Calculations on the N_O defect in SrCa₂TeO₆ in R3̄ (1 in 18) with r2SCAN+D3(BJ)-ATM yield a computed occupied-unoccupied gap of 1.304 eV. Calculations on SnSiO₄ in Cc with DFT (r2SCAN) (remark: doubtful) yield a hole eff. mass (directional harmonic avg.) of 3.779 mₑ. Calculations on a (001)-oriented surface of sodium monophosphide (NaP) in P2₁2₁2₁ (5.0 Å film) with hybrid DFT (HSE06) yield an avg. NN distance r_NN of 2.531 angstrom, a z_max − z_min of the slab's atomic positions of 4.088 angstrom and a minimum atomic pair distance r_min of 2.236 angstrom. With DFT (PBEsol), we obtain for Au₇Cd₂Ga₂ in C2/m a crystal density of 14.49 g/cc, an avg. NN distance r_NN of 2.719 angstrom, an a-axis lattice constant of 9.958 angstrom, a cell parameter along the b axis of 9.397 angstrom, a cell length c of 4.872 angstrom and a lattice parameter β (conventional cell) of 118.8 deg. With DFT (PBEsol), we obtain for the V_Rh⁰ defect in EuRhAl₄Si₂ in P4/mmm (32-atom cell, from the pure elements) an E_form of 3.9 eV. Calculations on MoCrAs₂P₂ in Cm with hybrid DFT (HSE06) yield a volume of 14 Å3/atom. With DFT (r2SCAN), we obtain for Sn₃PbSe₂Te₂ in Fmm2 a volume of 31 Å3/atom. With DFT (PBEsol), we obtain for HfTiMoSi₆ in P2 a DOS near E_F (about ±0.4 eV) of 0.291 states/eV per atom. Calculations on MgLa₂Pd₂ in P4/mbm with DFT (r2SCAN) yield a DOS near E_F (about ±0.4 eV) of 0.665 states/eV per atom. Calculations on the (010) surface of YTaN2 in Pnma (6.4 Å film) with HSE12s+SOC yield a work function φ of 3.3 eV. Calculations on a neutral Hf interstitial in Hf2NbAl in Cmcm (32-atom cell) with SOGGA11 yield a DOS near E_F (about ±0.4 eV) of 0.900 states/eV per atom. Calculations on the V_Cr⁰ defect (site 3 of 3) in Cr₅S₈ in C2/m (26-atom cell, Cr-rich) with vdW-DF-C09 (remark: not the ground state; doubtful: it includes the strain energy of another functional's geometry) yield an E_form of 2.4 eV. Calculations on CaY₂HfP₄ in P2/m with vdW-DF-cx yield a DOS near E_F (about ±0.4 eV) of 0.172 states/eV per atom. With DFT (r2SCAN), we obtain for Zn substituting for Al in Fe2AlB2 in Cmmm (10% Zn) a DOS near E_F (about ±0.4 eV) of 0.233 states/eV per atom, a degree of spin polarisation around E_F of 18.62 %, a total magnetic moment per cell of 28.87 μ_B and a maximum atom-resolved spin moment of 1.570 μ_B. With rVV10, we obtain for Ti₂Cl₃I₃ in Amm2 a DOS near E_F (about ±0.4 eV) of 0.890 states/eV per atom, a degree of spin polarisation around E_F of 11.29 % and a maximum atom-resolved spin moment of 0.087 μ_B. Calculations on the Mo_Nb defect in NbVO₅ in Pmn2₁ (25% Mo) with DFT (r2SCAN) yield a computed occupied-unoccupied gap of 0.483 eV.